Calculated properties

| formula | space group | functional | unit cell dimension a [angstrom] | b-axis length [angstrom] | c [angstrom] | theoretical density [g cm⁻³] | average nearest-neighbor distance ⟨dNN⟩ [angstrom] | β (conventional cell) [deg] |
|---|---|---|---|---|---|---|---|---|
| Ta6Mo | C2/m, #12 | PBEsol | 10.31 | 3.242 | 7.313 | 16.23 | 2.771 | 98.35 |